Calculated properties

With PET-OMat-S (machine-learned potential), we obtain for rhombohedral Ta2Mo3 (R-3m, no. 166) a lowest zone-center optical phonon frequency (negative if imaginary) of 147.6 cm^-1.